DFT results

Within MP2 (PySCF), the reaction of HF with the H2Si unit of an H-terminated Si2O2 ring is found to have a barrier of 0.377 eV. the reaction of HF with F2Si in an F-capped Si2O2 ring was studied in CCSD(T) (PySCF, jul-cc-pV(D+d)Z), where its barrier equals 0.442 eV. F3Si-OCH2F splitting off CH2O was studied in CCSD(T) at the basis limit, where its barrier equals 1.365 eV and its reaction energy equals -0.007 eV. the reaction of HF and H2O with F(H3SiO)2Si-OH was studied in ωB97M-V (Psi4, basis: jun-cc-pV(Q+d)Z), where its barrier equals -0.020 eV. Within CCSD(T) at the basis limit, F3Si-OCF3 splitting off COF2 is found to have a barrier of 1.361 eV and a reaction energy of -0.200 eV. Within MP2 (PySCF), the reaction of HF with the H2Si unit of an H-terminated Si3O3 ring is found to have a barrier of 0.771 eV. the reaction of (H3C)3Si-OH with one HF molecule was studied in CCSD(T) at the basis limit, where its barrier equals 0.968 eV and its reaction energy equals -0.518 eV. Within CCSD(T) at the basis limit, C2H4 leaving F3Si-CH2CH2F is found to have a barrier of 1.260 eV and a reaction energy of -0.905 eV.